According to DFT (PBEsol), the (11-20) face of AlB2-type LuB2 (11.3 Å film) (remark: doubtful) has a DOS within ~0.2 eV of E_F of 0.343 states/eV per atom. At the DFT (PBE) level, the (1 1 0) face of ordered Ge0.5Si0.5O2 [C222_1] (10.1 Å film) shows a mean nearest-neighbour distance of 1.678 Å, a distance between the top and bottom atomic planes of the slab of 6.935 Å and a minimum nearest-neighbour distance of 1.641 Å. According to r2SCAN meta-GGA, the point defect Sn_Sb (next to 3 B and 1 Ga) in GaBSb2 [R3m] (1 in 14) (remark: doubtful: it includes the strain energy of another functional's geometry) has a substitution energy E_sub of -0.02 eV. At the rev-vdW-DF2 level, the (11-20) face of TaNaO3 [R3c] (11.0 Å film) shows an electron affinity (EA) of 3.72 eV. According to MACE-MPA-0 (machine-learned potential), the point defect V_Co^{0} in Co4NbTi [F-43m] (24-atom cell, from the pure elements) has a formation enthalpy of 2.01 eV. At the revPBE level, the point defect F_C in ordered Hf0.5Zr0.5C [R-3m] (12.5% F) shows a DOS within ~0.4 eV of E_F of 0.247 states/eV per atom. According to DFT (PBEsol), the point defect N_O (site 3 of 8) in NbTaY2O8 [P1] (1 in 16) has a lattice parameter a of 5.131 Å, a cell length b of 5.200 Å, a unit-cell edge length c of 5.391 Å, an average of the 5 shortest interatomic distances from the doping site of 2.259 Å and a change in cell volume per atom of 1.098 %. According to r2SCAN meta-GGA, ZnCd3O4 [P-43m] has a volume per atom of 15.0 Å³/atom. At the DFT (PBEsol) level, the (0 0 1) face of GeSiN2O [P2_1] (14.4 Å film) shows an electron affinity (EA) of 3.77 eV. At the rev-vdW-DF2 level, the point defect W_S^{0} in WSSe [P-6m2] (24-atom cell) shows a net spin magnetisation per cell of 1.999 μ_B and a max. atomic spin moment m_s of 1.253 μ_B. According to PET-OMat-S (machine-learned potential), ordered Hf1.5Ti0.5N [Amm2] has a volume per atom of 14.7 Å³/atom. At the DFT (PBEsol) level, VAlC2 [R3m] (remark: without LO-TO splitting) shows a maximum zone-center phonon frequency (no LO-TO splitting) of 814 cm-1. According to DFT (PBEsol), the (11-20) surface of ZrSiC2 [R3m] (5.0 Å film) (remark: doubtful: it includes the strain energy of another functional's geometry) has a surface formation energy of 1.88 J m-2. According to r2SCAN meta-GGA, the (0 0 1) face of cubic RuTe2 (6.4 Å film) has a surface formation energy of 0.86 J m-2. At the PET-OMat-S (machine-learned potential) level, the (1 1 0) face of chalcopyrite GaCuSe2 (4.0 Å film) shows a surface formation energy of 0.27 J m-2. At the r2SCAN meta-GGA level, Ni2PdPtSiGe3 [Pm] shows a DOS within ~0.4 eV of E_F of 0.333 states/eV per atom and an E_mix (ref. PtPdNi2Ge4 and PtPdNi2Si4, both Pm) of 7.675 meV per atom.